Computed values

- CaRh2O4 [P4122], temperature: 300: Boltzmann equation in PET-MAD, on a structure that the potential relaxed and DFT didn't orientationally averaged κph at T = 300 K from the BTE with MLIP force constants 14.25 W/m-K, κL along the highest-κL direction (BTE, MLIP, 300 K) 15.80 W/m-K, lowest principal lattice thermal conductivity (LTC) at 300 K from a phonon BTE calculation with a machine learning potential (MLP) 13.47 W/m-K, anisotropy factor κ_lat(max)/κ_lat(min) at T = 300 K from the BTE with MLIP force constants 1.17, average isotopically pure lattice thermal conductivity at 300 K (BTE, machine-learning potential) 14.33 W/m-K, average phonon linewidth-to-frequency ratio at 300 K from the Boltzmann transport equation with a machine-learned interatomic potential 0.61 %
- MnNi4Be3 [P4/mmm]: r2SCAN magnetic moment per atom 0.00 μB per atom
- Heusler Co2FeGa, (331) slab: r2SCAN surface formation energy 2.45 J/m^2
- K2BiTaO6 [Fm-3m]: G0W0 with spin-orbit coupling calculated E_gap 2.72 eV